formula; system; functional; remark; result
gaseous CoF2Cl; name: chlorodifluorocobalt; ωB97X-D3(BJ); -; zero-point energy 0.144 eV
gaseous IrI2⁺; triplet, cation of: iridium diiodide; ωB97X-D3(BJ); a ground state's spin is unsure; zero-point energy 0.037 eV
gaseous GaH2(OMe); name: dihydrido(methoxo)gallium; ωB97X-D3(BJ); -; "zero-point energy 1.512 eV; lowest harmonic wavenumber 107 cm-1; highest harmonic wavenumber 3092 cm-1"
gaseous MoBr⁺; quintet, cation of: molybdenum monobromide; ωB97X-D3(BJ); -; "zero-point energy 0.021 eV; harmonic wavenumber 338 cm-1"
gaseous c-Si6H12⁻; doublet, anion of: cyclohexasilane; ωB97X-D3(BJ); -; zero-point energy 2.742 eV
gaseous Ru(allyl)(CO)3⁺; singlet, cation of: (allyl)tricarbonylruthenium; ωB97X-D3(BJ); -; zero-point energy 2.661 eV
gaseous MoF2Cl3⁻; triplet, anion of: trichlorodifluoromolybdenum; ωB97X-D3(BJ); -; "zero-point energy 0.217 eV; lowest harmonic wavenumber 93 cm-1; highest harmonic wavenumber 687 cm-1"
gaseous HfF4(OH2)⁺; doublet, in loosely held pieces, cation of: aquatetrafluorohafnium; ωB97X-D3(BJ); DFT may falsely share the charge between the ion's pieces; "zero-point energy 0.732 eV; lowest harmonic wavenumber 25 cm-1; highest harmonic wavenumber 3589 cm-1"
gaseous In(MeCp)⁺; doublet, cation of: (methylcyclopentadienyl)indium; ωB97X-D3(BJ); a structure keeps a stray imaginary mode; zero-point energy 2.964 eV
gaseous MoCl(OEt); name: chloro(ethoxo)molybdenum; ωB97X-D3(BJ); -; zero-point energy 1.941 eV
gaseous Zr(NH2)(NMe2); name: amido(dimethylamido)zirconium; ωB97X-D3(BJ); a ground state's spin is unsure; zero-point energy 2.884 eV
gaseous AlHBr⁻; singlet, anion of: bromohydridoaluminium; ωB97X-D3(BJ); -; zero-point energy 0.147 eV